{"formula": "TiWCN", "sg": "#156", "case": "uniaxial strain ∥ [0001]: -1%", "xc": "PBEsol", "average lateral strain [%]": 0.131}
{"formula": "Ge2SeTe", "sg": "P3m1", "case": "+0.75% uniaxial strain along [11-20]", "xc": "PBEsol", "average lateral strain [%]": -0.239}
{"formula": "FePtNi2", "sg": "R-3m", "case": "+1% uniaxial strain along [0001]", "xc": "PBEsol", "average lateral strain [%]": -0.256}
{"formula": "rutile TiO2", "sg": "P42/mnm", "case": "-0.75% uniaxial strain along [001]", "xc": "PBEsol", "average lateral strain [%]": 0.254}
{"formula": "Bi2FeAlO6", "sg": "R3", "case": "+3% uniaxial strain along [0001]", "xc": "PBE", "average lateral strain [%]": -0.284}
{"formula": "SiGe", "sg": "#156", "case": "uniaxial strain ∥ [11̄00]: -1%", "xc": "PBE", "average lateral strain [%]": 0.188}
{"formula": "In3B3P5As", "sg": "P3m1", "case": "+2% uniaxial strain along [0001]", "xc": "PBE", "average lateral strain [%]": -0.491}
{"formula": "w-BN", "sg": "P63mc", "case": "-1% uniaxial strain along [0001]", "xc": "PBEsol", "average lateral strain [%]": 0.060}
{"formula": "HgZn₃S₃Se", "sg": "#156", "case": "uniaxial strain ∥ [11̄00]: +1%", "xc": "PBEsol", "average lateral strain [%]": -0.308}
{"formula": "LiFeN", "sg": "#186", "case": "uniaxial strain ∥ [0001]: +0.75%", "xc": "PBEsol", "average lateral strain [%]": -0.059}
{"formula": "PtCo₂Ni", "sg": "#156", "case": "uniaxial strain ∥ [11̄00]: -1.6%", "xc": "PBEsol", "average lateral strain [%]": 0.473}
{"formula": "InGaSb₂", "sg": "#156", "case": "uniaxial strain ∥ [0001]: -4.5%", "xc": "PBEsol", "average lateral strain [%]": 1.097}
{"formula": "lithium manganese arsenate", "sg": "#82", "case": "uniaxial strain ∥ [001]: -1.6%", "xc": "PBE", "average lateral strain [%]": 0.689}
{"formula": "In₂BAs₃", "sg": "#156", "case": "uniaxial strain ∥ [0001]: +1%", "xc": "PBEsol", "average lateral strain [%]": -0.292}
{"formula": "Ba2TiMoO6", "sg": "P4/mmm", "case": "-1.2% uniaxial strain along [110]", "xc": "PBEsol", "average lateral strain [%]": 0.323}
{"formula": "tetragonal Ba-122", "case": "uniaxial strain ∥ [001]: +1.6%", "xc": "PBEsol", "average lateral strain [%]": -0.506}